## Li4MoO5 (C2/c)
r2SCAN+U, harmonic results
mean phonon frequency by r2SCAN+U: 409 cm⁻¹
zero-point energy by r2SCAN+U: 76.1 meV per atom
top of the phonon spectrum by r2SCAN+U: 868 cm⁻¹
harmonic heat capacity per volume at 298 K by r2SCAN+U: 2.95 MJ/(m³·K)

## lithium metatitanate (Fddd, no. 70)
r2SCAN+U, harmonic results
mean phonon frequency by r2SCAN+U: 388 cm⁻¹
zero-point energy by r2SCAN+U: 72.2 meV per atom
top of the phonon spectrum by r2SCAN+U: 778 cm⁻¹
harmonic heat capacity per volume at 298 K by r2SCAN+U: 3.49 MJ/(m³·K)